Q: What does PBE linear response, Monte Carlo give for Co2Fe2Ge (No. 166) (transition: Curie)?
A: The T_C (linear response) is 1226 K.